Calculated properties

| Compound | Case | Theory | Remark | Result |
|---|---|---|---|---|
| bond-switching model of amorphous SiO$_{2}$ at normal density | one Ar atom, single-cell bottleneck in a ring containing 8 silicon and 8 oxygen atoms, center-to-nearest-atom distance 2.03 Å in the pristine glass, closest approach 2.62 Å between Ar and O | PBE0-D3(BJ) on r2SCAN+rVV10 geometries | the same calculation in r2SCAN+rVV10 missed its lab check on average over such films; the glass is a bond-switching model | barrier to permeation (highest point of the easiest path through the glass, relative to the free gas) 1.30 eV; barrier to diffusion (highest point of the easiest path through the glass, relative to the lowest site) 1.53 eV |
| O_i in a-InGaZnO$_{4}$ (quench rate 3 K/ps) | local structure when q = 0: peroxide unit, one O bound to Ga/Ga at 1.93/1.94 Å, the other to In/Zn at 2.25/2.38 Å | r2SCAN meta-GGA | a learned potential made the glass; not checked against measurements, and a related check on crystals missed; one site in one model | transition level above valence band (0/-2) 0.82 eV |
| dissociation of adsorbed CH$_{3}$NC(CH$_{3}$)NC into adsorbed CH$_{2}$NC(CH$_{3}$)NC and H on Ru(0001) | - | optB88-vdW//rev-vdW-DF2 | the same calculation in rev-vdW-DF2 missed its lab check | activation barrier from the adsorbed reactant 0.50 eV |